Simulation summary

## Hf₅Rh₄Cu (110) surface in P4/mmm, tetragonal, 9.2 Å film
HSE06 hybrid DFT results
work function: 3.96 eV

## Nb₅W₂ (100) surface in I4/mmm, tetragonal, 6.4 Å film
HSE06 hybrid DFT results
work function: 3.71 eV

## SrSn₂Ge₂ (112̄0) surface in P3̄m1, trigonal, 9.6 Å film
DFT-LDA results
work function: 3.80 eV

## Ru₃Ni (112̄0) surface in P6̄m2, hexagonal, 8.0 Å film
HSE06 hybrid DFT results
work function: 4.40 eV

## Co5CuAl6 in Cmmm, (010) surface, 18.2 Å film
vdW-DF2 results
work function: 4.89 eV

## ScRh₄ (110) surface in I4/m, tetragonal, 12.9 Å film
r2SCAN meta-GGA results
work function: 4.70 eV

## Ag₅Sn (010) surface in Cmmm, orthorhombic, 6.0 Å film
GGA-PBEsol results
remark: doubtful
work function: 4.28 eV

## Ca₂YAu₃ (010) surface in Cmmm, orthorhombic, 22.8 Å film
r2SCAN+SOC results
work function: 2.94 eV

## AgCu₈ (0001) surface in R3̄, rhombohedral, 18.8 Å film
SOGGA results
work function: 4.81 eV

## Ni₂CuAl₄ (101̄1) surface in R3̄m, rhombohedral, 10.4 Å film
r2SCAN-L results
work function: 4.36 eV

## Ti₅In₂Sb (100) surface in I4/mmm, tetragonal, 8.3 Å film
r2SCAN meta-GGA results
work function: 4.13 eV

## MgNbPt₂ (110) surface in P4/mmm, tetragonal, 10.1 Å film
r2SCAN+SOC results
work function: 4.42 eV

## YGe (100) surface in Pnma, orthorhombic, 7.9 Å film
HSEsol results
work function: 2.44 eV

## SrZn₂In (112̄0) surface in R3m, rhombohedral, 8.8 Å film
rev-vdW-DF2 results
work function: 3.66 eV

## Fe₂Zr₃Si₄, (010) film, about 8 Å thick (on the ordered crystal's own axes), with Co for the outermost Fe
HISS results
remark: doubtful
work function: 4.32 eV

## Ti₄CuBi₂ (101) surface in I4/mcm, tetragonal, 8.7 Å film
r2SCAN meta-GGA results
work function: 3.81 eV

## Y₅TeSe₅ (100) surface in C2/m, monoclinic, 12.2 Å film
r2SCAN meta-GGA results
work function: 3.16 eV

## HfZr₂Cr₂N₅ (100) surface in C2/m, monoclinic, 10.4 Å film
r2SCAN meta-GGA results
remark: doubtful
work function: 3.09 eV

## SrMg₂Bi₂ (100) surface in C2/m, monoclinic, 9.8 Å film
GGA-PBEsol results
remark: doubtful
work function: 3.91 eV

## ZrIrCoZn (110) surface in F4̄3m, cubic, 4.3 Å film
GGA-PBEsol results
work function: 4.01 eV

## ε-Au₃In (001) surface, 15.4 Å film
r2SCAN+SOC results
work function: 4.69 eV

## NbCrS5 in P21/m, sheet, 2 layers
r2SCAN+rVV10 results
work function: 5.23 eV

## NbSi in P213, (001) surface, 10.0 Å film
optB88-vdW results
work function: 3.92 eV

## AgCu3 in P4/nmm, (100) surface, 8.2 Å film
GGA-PBEsol results
work function: 4.50 eV